Computed values

With PBEsol, we obtain for ScCu2GaO4 [P-3m1] (at 6 GPa) a lowest optical-branch frequency at the BZ center (negative for an imaginary mode) of 39.73 cm⁻¹, a direction-averaged optical dielectric constant of 6.155 and a long-wavelength refractive index n_∞ averaged over polarisation directions of 2.481.
Calculations on tetragonal CaMgW₂Se₈ [I4̄] with PET-OMAD-S (machine-learned potential) yield a lowest optical-branch frequency at the BZ center (negative for an imaginary mode) of 16.65 cm⁻¹.
Calculations on Au4C3 [R-3m] with PET-OMat-S (machine-learned potential) (remark: doubtful: it relaxed to a cell whose proportions differ from the given one's by over 8%) yield a lowest optical-branch frequency at the BZ center (negative for an imaginary mode) of -63.63 cm⁻¹.
Calculations on lonsdaleite (carbon) with SCC-DFTB (tight binding) yield a lowest optical-branch frequency at the BZ center (negative for an imaginary mode) of 572.6 cm⁻¹.